Simulation summary

When chalcopyrite zinc tin arsenide is calculated with HSE06+D3, the enthalpy of formation is -0.22 eV per atom. Experimentally, ZnSnAs2 (I-42d) has a formation enthalpy of -58.6 kJ/mol.
We ran r2SCAN+rVV10 on MgNiIn4 (P4/mmm) and found that its enthalpy of formation is -0.08 eV per atom.
We ran r2SCAN+rVV10 on HgAg2SiS4 (I-42m) and found that its enthalpy of formation is -0.40 eV per atom.
When the intermetallic Pd4Cu3Al2(1 1 0) surface (I4/mmm) is calculated with DFT (PBEsol), the work function φ is 4.90 eV.
We ran ensemble Monte Carlo (on r2SCAN's valleys corrected by HSE06) on the strontium zinc nitride SrZn2N2 (P-3m1) and found that its electron velocity roll-off from the peak field Ep to 2E_p is 39 %, its electron vd,max is 2.77 10⁷ cm/s, its field required for 90% of maximum electron velocity is 80 kV/cm, its Monte Carlo electron mobility along the field is 1000 cm²/(V s), its field Ep at the maximum of the electron velocity-field characteristic is 110 kV/cm and its electron ⟨E⟩ at 100 kV/cm is 0.280 eV.
We ran r2SCAN+rVV10 on SrB4O7 (Pmn21) and found that its net magnetic moment μ is 0.00 μ_B/atom.
We ran r2SCAN meta-GGA on Chevrel phase Mo6LiSe8 (R-3) (remark: the magnetic order is undecided) and found that its net magnetic moment μ is 0.03 μ_B/atom.
We ran r2SCAN meta-GGA on the gadolinium cobalt germanide GdCo2Ge2 (I4/mmm) and found that its site magnetic moment (max.) is 7.13 μ_B, its net magnetization is 0.00 T, its absolute value of the spin polarization at EF is 0.00 % and its energy of the lowest non-ferromagnetic order relative to the ferromagnetic state is -25 meV per magnetic atom.
When KZn2BO3Cl2 (R32) is calculated with r2SCAN meta-GGA, the compression modulus is 34 GPa.
We ran r2SCAN meta-GGA on the (110) surface of MgAg5Zn4 (P4/mmm) and found that its work function φ is 4.45 eV.
We ran r2SCANh, of the electrons alone, at long wavelengths on BaSc2S4O12 (P-1) and found that its birefringence Δn is 0.103 and its refractive index n is 1.726.
We ran HSE06 hybrid DFT on Sr2AlH7 (C2/c) and found that its calculated band gap is 4.10 eV.
We ran r2SCAN+rVV10 on Au3Tl2Te2 (I213) and found that its elastic shear modulus is 9 GPa and its E-modulus is 25 GPa.
We ran Boltzmann equation in r2SCAN+rVV10 on the lithium barium aluminum silicide LiBa2AlSi2 (Ibam) and found that its wave-like tunneling fraction of the lattice thermal conductivity at 300 K from the Boltzmann transport equation with r2SCAN is 2.00 % and its average relative linewidth ⟨Γ/ω⟩ at 300 K from the r2SCAN phonon Boltzmann equation is 1.70 %.
We ran r2SCAN+U on double perovskite MoMnBa2O6 and found that its crystal density is 6.28 g/cm3 and its energy relative to competing phases is -37 meV per atom.
When the (0 1 0) surface plane of silver zinc indium sulfide AgZn3InS5 (P1) is calculated with r2SCAN meta-GGA, the surface formation energy is 0.38 J m⁻².